Computed values

Calculations on the (-111) surface of monoclinic HfO2, bare at first, then loaded with 0.8 HCl per nm² (1.31 nm² supercell) with r2SCAN+rVV10 yield a Q_Bader (mean, before modification) of surface O that ends up bonded to 1 added H of -1.25 e, a mean QTAIM (Bader) atomic charge of surface O in the modified surface, 1 added H attached of -1.30 e, an average initial length of the O–Hf back bonds left unbroken by the modification, for surface O atoms that bond to 1 added H of 1.968 angstrom and a mean interatomic distance along intact O–Hf back bonds in the modified surface, for surface O binding 1 added H of 2.159 angstrom.
Calculations on β-Si3N4(0001) with 6.0 F and 6.0 NH per nm², after adsorbing 5.3 HF per nm² (1.50 nm² cell) with r2SCAN+rVV10 (remark: a rebuilt layer, which a real surface needn't reach) yield a Bader charge before modification (mean), lifted surface N bonded to 1 added H of -2.01 e, a Bader charge after modification (mean), lifted surface N bonded to 1 added H of -1.62 e, an avg. N–Si backbond length, pre-modification (only bonds left intact, raised surface N with 1 added H attached) of 1.693 angstrom and an average length of the intact N–Si back bonds after surface modification (lifted surface N bonded to 1 added H) of 1.686 angstrom.